DFT results

formula; system; theory; remark; result
clean Rh(111) surface; "band of the skeletal bend at N bonded to two C and two Rh (mixed with the skeletal bend at Rh bonded to N and 9 Rh; the lower in wavenumber of 2 such; one mode per cell) at the reacting site before the step NMe2* + H* → HNMe2 (earlier: HNMe2 dissociates at a bond to H), 1.0 nm² cell"; PBEsol; not checked against measurements; surface-normal component of the infrared intensity per cell 0.0 km/mol
a-In–Ga–Zn–O with cation ratio In:Ga:Zn = 1:4:1; O atom (bonded to 1 In and 2 Ga at 1.84 to 2.15 Å), defect-free, quenched sample 4; r2SCAN; "such values missed their lab check; a learned potential made the glass"; "C_Q(¹⁷O) 5.75 MHz; asymmetry parameter η of the electric field gradient tensor 0.49"